Calculated properties

Cu_6 cluster on the clean Ti-terminated TiN(111) surface, lowest-energy isomer identified, without surface reaction by r2SCAN+rVV10 (remark: this method missed its lab check; a larger cell may hold a lower, longer shape; the slab's magnetism may be an artefact) → −E_form per atom of the adsorbed cluster, relative to isolated adatoms (positive = stable) 0.30 eV, ΔE per atom relative to bulk metal 0.02 eV, Eb/n relative to isolated gas-phase atoms (positive = bound) 4.12 eV, splitting energy into 4-atom + 2-atom adsorbed clusters 0.48 eV, splitting energy into 3-atom + 3-atom adsorbed clusters 0.37 eV